Formula; Space group; Case; Theory; Formation energy with the Fermi level at midgap [eV]
2H-MoSeS; P63mc; Nb_Mo center, in the growth that favours it most; r²SCAN+rVV10 with HSE06 band edges; -0.23
rock-salt MgS; Fm-3m; Cu on Mg's site, in the growth that favours it most; r²SCAN with HSE06 band edges; 0.71